* PdAg2F in P4/mmm, No. 123: DFT (r2SCAN) ε_1 at 633 nm 2.4, imaginary dielectric function ε_2(633 nm) 9.9
* CaLaCu2Ga2 in P-3m1: DFT (r2SCAN) ε_1 at 633 nm -11, imaginary dielectric function ε_2(633 nm) 10
* Ba2AgAl4Ge3 in P-4m2, No. 115: DFT (r2SCAN) ε_1 at 633 nm 3.2, imaginary dielectric function ε_2(633 nm) 19
* Sr2Ag3AlGe4 in P-4m2, No. 115: DFT (r2SCAN) ε_1 at 633 nm 5.0, imaginary dielectric function ε_2(633 nm) 14